Computed values

- Al2CuSe3I (Cm, monoclinic), at p = 4 GPa: r2SCAN+D3(BJ) mean electronic relative permittivity 6.037, long-wavelength refractive index (mean over directions) 2.457
- orthorhombic barium silicide (Pnma, orthorhombic), biaxial ε∥ = +1.6%, (010) plane: GGA-PBEsol (remark: doubtful) mean electronic relative permittivity 13.39, long-wavelength refractive index (mean over directions) 3.660
- Hg2LiBSe4 (I-4, tetragonal), biaxial ε∥ = +1.5%, (001) plane: GGA-PBEsol (remark: doubtful) mean electronic relative permittivity 9.893, long-wavelength refractive index (mean over directions) 3.145
- V2InLuO8 (I-4m2, tetragonal): GGA-PBEsol mean electronic relative permittivity 4.744, long-wavelength refractive index (mean over directions) 2.178, birefringence (extraordinary less ordinary index) 0.169
- MgYInSiO6 (R3): GGA-PBEsol mean electronic relative permittivity 4.349, long-wavelength refractive index (mean over directions) 2.086, birefringence (extraordinary less ordinary index) -0.052
- CsBrI2 (R-3m, rhombohedral): DFT-LDA mean electronic relative permittivity 4.466, long-wavelength refractive index (mean over directions) 2.113
- BaSrAuBi (F-43m): EV93 (remark: doubtful) mean electronic relative permittivity 22.02, long-wavelength refractive index (mean over directions) 4.693
- ZnCdMgO3 (R3m, rhombohedral): GGA-PBEsol (remark: doubtful) mean electronic relative permittivity 5.171, long-wavelength refractive index (mean over directions) 2.274
- VNa3O8 (I-42m, tetragonal): r²SCAN mean electronic relative permittivity 2.996, long-wavelength refractive index (mean over directions) 1.731
- HgCaCl2 (R-3m, rhombohedral), applied [0001]–[11-20] shear of +3.38%: DFT-LDA mean electronic relative permittivity 3.265, long-wavelength refractive index (mean over directions) 1.807
- AuAgSr2O4 (C2/m, monoclinic): r²SCAN (remark: doubtful) mean electronic relative permittivity 8.184, long-wavelength refractive index (mean over directions) 2.861
- Zn4CdMg3Te8 (P3m1, trigonal): GGA-PBEsol (remark: doubtful) mean electronic relative permittivity 7.653, mean lattice thermal conductivity at 300 K 4.632 W/(m K), lattice thermal conductivity across the c axis at 300 K 5.448 W/(m K), lattice thermal conductivity along the c axis at 300 K 2.999 W/(m K), mean lattice thermal conductivity at 300 K with a single isotope of each element 4.741 W/(m K), long-wavelength refractive index (mean over directions) 2.767
- CuKCl2 (R-3m, rhombohedral): GGA-PBEsol mean electronic relative permittivity 2.322, long-wavelength refractive index (mean over directions) 1.524, birefringence (extraordinary less ordinary index) 0.151
- PbB2HfSe6 (R-3, rhombohedral): GGA-PBEsol (remark: doubtful) mean electronic relative permittivity 11.10, long-wavelength refractive index (mean over directions) 3.331
- ZnLuPO (R-3m, rhombohedral), ε = -2.4% along [1-100], all other strain components zero: r²SCAN (remark: doubtful) mean electronic relative permittivity 7.799, long-wavelength refractive index (mean over directions) 2.793
- Zn2HgCdS4 (Cm, monoclinic), +1.5% strain applied along the [010] axis: GGA-PBEsol (remark: doubtful) mean electronic relative permittivity 7.028, long-wavelength refractive index (mean over directions) 2.651
- Cu3KCs2As2 (R-3m, rhombohedral): r²SCAN mean electronic relative permittivity 6.193, long-wavelength refractive index (mean over directions) 2.489
- NaScBi2O6 (R3), -1.5% biaxial strain in the (0001) plane: GGA-PBEsol (remark: doubtful) mean electronic relative permittivity 6.617, long-wavelength refractive index (mean over directions) 2.572
- ZrTl2Br6 (C2/m, monoclinic): GGA-PBEsol mean electronic relative permittivity 4.865, long-wavelength refractive index (mean over directions) 2.206
- Al2Be2Si2P5N (P1, triclinic), ε = -3.6% along [100], all other strain components zero: r²SCAN (remark: doubtful) mean electronic relative permittivity 8.685, long-wavelength refractive index (mean over directions) 2.947
- BaSr4N2Te2 (C2/m): r²SCAN (remark: doubtful) mean electronic relative permittivity 5.742, long-wavelength refractive index (mean over directions) 2.396
- GaInCs2H4 (Amm2, orthorhombic): r²SCAN (remark: doubtful: two programs disagree under PBEsol) mean electronic relative permittivity 5.576, long-wavelength refractive index (mean over directions) 2.361
- ZnInScSe3 (Cmcm, orthorhombic), +2% biaxial strain parallel to (010), zero out-of-plane strain: GGA-PBEsol (remark: doubtful) mean electronic relative permittivity 10.52, long-wavelength refractive index (mean over directions) 3.244
- Ti3GeN4O2 (P1, triclinic): GGA-PBEsol mean electronic relative permittivity 5.504, long-wavelength refractive index (mean over directions) 2.346